At the derived from the RPA on a second structure type (on r2SCAN's orbitals) level, ZrAuIn intermetallic [F-43m, #216] shows a magnitude of the RPA energy difference from the ZrBeSi-type phase of 37 meV/atom.
At the derived from the RPA on a second structure type (on r2SCAN's orbitals) level, ScPtBi intermetallic [F-43m, #216] shows a magnitude of the RPA energy difference from the ZrBeSi-type phase of 310 meV/atom.
According to derived from the RPA on a second structure type (on r2SCAN's orbitals), YPtBi intermetallic [F-43m, #216] has a magnitude of the RPA energy difference from the ZrBeSi-type phase of 268 meV/atom.
According to derived from the RPA on a second structure type (on r2SCAN's orbitals), PdCdSb [F-43m] has a magnitude of the RPA energy difference from the ZrBeSi-type phase of 233 meV/atom.
According to derived from the RPA on a second structure type (on r2SCAN's orbitals), half-Heusler MgCuBi [F-43m, #216] has a magnitude of the RPA energy difference from the ZrBeSi-type phase of 214 meV/atom.
According to derived from the RPA on a second structure type (on r2SCAN's orbitals), NbCoSn intermetallic [F-43m, #216] has a magnitude of the RPA energy difference from the ZrBeSi-type phase of 245 meV/atom.